Calculated properties

Crystal, Symmetry, System, Functional, Remark, E_f [eV per atom]
PbB2O3F2, P31m, "two-dimensional (2D) nanosheet, number of layers: 1", DFT (PBEsol), doubtful: it includes the strain energy of another functional's geometry, -2.28
Zn4Pt2La, P42/mnm, -, TM, doubtful: it includes the strain energy of another functional's geometry, -0.61
V2AgGa, P21/m, -, vdW-DF2, -, 0.09
orthogersdorffite (NiAsS), -, -, MACE-MPA-0 (machine-learned potential), -, -0.34